gold indium bromide (AuInBr4) (space group C2/m) was studied in PET-OMat-S+D3(BJ) (machine-learned potential), where its formation energy equals -0.71 eV per atom. Within r2SCAN+D3(BJ), tantalum tungsten molybdenum sulfide (Ta2WMoS8) (space group Cm) is found to have a formation energy of -1.15 eV per atom. Ta3Hf4TiSi8 (space group Pmm2) was studied in PBE, where its formation energy equals -0.37 eV per atom. C1 N1 Th1 (space group C2/m) was studied in r2SCAN+SOC (remark: doubtful: it includes the strain energy of another functional's geometry), where its formation energy equals -1.18 eV per atom. Bi1 Sb1 Se2 Te1 (space group R3m) was studied in LDA, where its formation energy equals -0.23 eV per atom. Ge1 Si5 (space group I-4m2) was studied in LDA, where its formation energy equals 0.01 eV per atom. barium scandium tin oxide (BaSc2SnO6) (space group R32) was studied in PBEsol, where its formation energy equals -2.77 eV per atom. C1 Hf1 N1 Nb1 (space group C2) was studied in SevenNet-l3i5 (machine-learned potential), where its formation energy equals -1.12 eV per atom. Within PET-MAD-S 1.6 (machine-learned potential), Ge1 Hf1 Si1 Zr1 (space group Pm) is found to have a formation energy of -0.84 eV per atom. ordered MoSe1.5Te0.5 (space group P3m1) was studied in r²SCAN (remark: doubtful: it includes the strain energy of another functional's geometry), where its formation energy equals -0.59 eV per atom. Cd5Se4Te (space group I-4m2) was studied in PBE, where its formation energy equals -0.58 eV per atom. ordered Cd0.2Zn0.8S (space group I-4m2) was studied in r²SCAN (remark: doubtful: it includes the strain energy of another functional's geometry), where its formation energy equals -0.93 eV per atom. MnZnBr4 (space group P2/m) was studied in rev-vdW-DF2, where its formation energy equals -1.01 eV per atom. Within r²SCAN, platinum cobalt silicide (PtCo2Si6) (space group Immm) (remark: doubtful: it includes the strain energy of another functional's geometry) is found to have a formation energy of -0.43 eV per atom. Within PBE, LiRhIn2 intermetallic (space group Fm-3m) is found to have a formation energy of -0.42 eV per atom. Al2 Se2 Te2 Zn1 (space group C2) was studied in PBEsol, where its formation energy equals -0.58 eV per atom.